DFT results

formula  space group  system  method  remark  result
HfZrO4  Pc  N replacing O next to N replacing O, polar orthorhombic phase, Hf and Zr in alternate (001) planes, charge +1, spin 1/2, on the O site with 1 Hf and 2 Zr at a mean 2.11 Å and the O site with 1 Hf and 2 Zr at a mean 2.11 Å, about C1 symmetry, nucleus: Hf with 6 O at 2.05 to 2.23 Å and 2 N at 2.16 to 2.90 Å, 2.16 Å from the atom with the most spin  DD-PBE0 on HSE06 geometries  the isotropic part lacks core polarization  isotropic ¹⁷⁷Hf hyperfine coupling a -4.99 MHz; axial ¹⁷⁷Hf hyperfine coupling b (A∥ = a + 2b) 0.74 MHz
protonolysis reaction ZrHF3(g) + H2(g) → ZrH2F2(g) + HF(g)  -  -  r2SCAN-D4//ωB97X-D3(BJ)  the same calculation in ωB97M-V missed its lab check on transition metals' reaction enthalpies  reaction enthalpy at 298 K 233.6 kJ/mol
an antiparallel bilayer of GaSe-type AlTe in AbbA CbbC stacking  -  sites lettered from the bottom, anions in capitals  HSE06 on r2SCAN+rVV10 geometries  not checked against measurements  valence band maximum relative to the vacuum above (at 0.12 of the way from Γ to K) -5.463 eV; share of the valence band maximum on layer 1 from the bottom 50 %; share of the valence band maximum on layer 2 from the bottom 50 %; conduction band minimum relative to the vacuum above (at 0.91 of the way from Γ to M) -3.439 eV; share of the conduction band minimum on layer 1 from the bottom 50 %; share of the conduction band minimum on layer 2 from the bottom 50 %
amorphous In-Ga-Zn oxide (In:Ga:Zn = 2:3:1)  -  Ga atom (bonded to 4 O; 3.90 Å from the defect) at interstitial H (charge -1; as a hydroxyl; nearest metals In at 2.6 Å, Ga at 2.8 Å, In at 2.9 Å, Ga at 3.0 Å and In at 3.1 Å)  r2SCAN meta-GGA  not checked against measurements; a learned potential made the glass; metals trap two of the electrons, and in HSE06 such forms are almost never as stable as charge +1; includes a lasting rearrangement of the glass; without the cell's charged background, about 0.2 eV higher per unit of positive charge; with the core hole its sign may differ  initial-state Ga 1s binding-energy shift (relative to its element's mean in the defect-free film) 0.12 eV; initial-state Ga 1s binding-energy shift (relative to the same atom without the defect) 0.09 eV